Computed values

formula & symmetry & case & functional & maximum distance from O to its first-shell neighbors [Å] & relative volume change [%] \\
\hline
strontium pyrotantalate & Cmcm, orthorhombic & at p = 20 GPa & r²SCAN & 2.100 & -12.98 \\